Computed values

Crystal	Space group	Method	Cesium 5p occupation number per atom	Normalized first moment of the occupied Cs 5p projected density of states about the VBM [eV]	Potassium 3p occupation number per atom	Normalized first moment of the occupied K 3p projected density of states about the VBM [eV]	Rhodium 4d occupation number per atom	Normalized first moment of the occupied Rh 4d projected density of states about the VBM [eV]
Cs$_{2}$KRhF$_{6}$	Fm$\bar{3}$m, #225	r2SCAN	5.9	-7.16	6.0	-12.17	7.1	-1.73